First-principles data

When Al₃Ni₂Co₂ in R-3m, No. 166 (-1.2% isotropic strain within the (0001) plane) is calculated with MEAM (force field), the volume is 12.7 Å³ per atom.
We ran PW91 on Hf2Ni3Si4 in Cmce (+1% biaxial strain in the (001) plane) and found that its density of states within about 0.4 eV of the Fermi level is 0.413 states/eV per atom.
We ran DFT-LDA on BiCuNCl in R3m, No. 160 and found that its formation energy is -0.02 eV per atom.
We ran r²SCAN on Al₂Ni in P-3m1, No. 164 (+1.5% isotropic strain within the (0001) plane) and found that its lowest optical phonon at the zone centre (negative if imaginary) is 174.5 cm⁻¹.